DFT results

the solution-phase reaction H3PO4 + Si(OH)2(GeH3)2 → Si(OH)2(GeH3)(OP(O)(OH)2) + GeH4 (solvent: water) (solutes in molecular (undissociated) form, 1 M in pure water, implicit solvation only) was studied in r2SCAN-D4/SMD//B3LYP-D4 (remark: checked against only a few measurements), where its reaction free energy at 25 °C equals -101.9 kJ/mol. Within r2SCAN-D4/SMD//B3LYP-D4, the reaction HF + GaCl2(SbH2)(H2O) → GaFCl2(H2O) + SbH3 in aqueous solution (solutes in molecular (undissociated) form, 1 M in pure water, implicit solvation only) (remark: checked against only a few measurements; the continuum hydrates HF too weakly) is found to have a reaction free energy at 25 °C of -28.3 kJ/mol. Within LC-ωPBE-D3(BJ)/SMD//B3LYP-D4, the aqueous-phase reaction between NH2OH and Sn(OH)3(OSn(OH)3) producing Sn(OH)3(ONH2) and Sn(OH)4 (solutes in molecular (undissociated) form, 1 M in pure water, implicit solvation only) (remark: checked against only a few measurements) is found to have a reaction free energy at 25 °C of 8.8 kJ/mol. the aqueous reaction HCl + In(OH)2(OGa(OH)2(H2O))(H2O) → Ga(OH)3(H2O) + InCl(OH)2(H2O) (undissociated molecules at 1 mol/L in pure water, no explicit solvent) was studied in DLPNO-CCSD(T)/CBS//B3LYP-D4 plus ωB97M-V/SMD solvation (remark: checked against only a few measurements), where its reaction free energy at 25 °C equals -58.1 kJ/mol. the aqueous reaction Si(NH2)3(NHSi(NH2)3) + H2O → Si(NH2)4 + Si(OH)(NH2)3 (undissociated molecules at 1 mol/L in pure water, no explicit solvent) was studied in r2SCAN-D4/SMD//B3LYP-D4 (remark: checked against only a few measurements), where its reaction free energy at 25 °C equals -46.1 kJ/mol. the reaction HF + SiF(OSiH3)3 → SiF2(OSiH3)2 + SiH3(OH) in aqueous solution (solutes in molecular (undissociated) form, 1 M in pure water, implicit solvation only) was studied in DLPNO-CCSD(T)/CBS//B3LYP-D4 plus ωB97M-V/SMD solvation (remark: checked against only a few measurements; the continuum hydrates HF too weakly), where its reaction free energy at 25 °C equals -23.1 kJ/mol. Within LC-ωPBE-D3(BJ)/SMD//B3LYP-D4, the aqueous reaction H2O2 + Al(OH)2(OAlF(OH)(H2O))(H2O) → AlF(OH)(OOH)(H2O) + Al(OH)3(H2O) (undissociated molecules at 1 mol/L in pure water, no explicit solvent) (remark: checked against only a few measurements) is found to have a reaction free energy at 25 °C of 58.6 kJ/mol. the reaction SiH2F(SiH3) + H2O → SiH2F(OH) + SiH4 in aqueous solution (solutes in molecular (undissociated) form, 1 M in pure water, implicit solvation only) was studied in ωB97M-V/C-PCM//B3LYP-D4 (remark: checked against only a few measurements), where its reaction free energy at 25 °C equals -125.6 kJ/mol.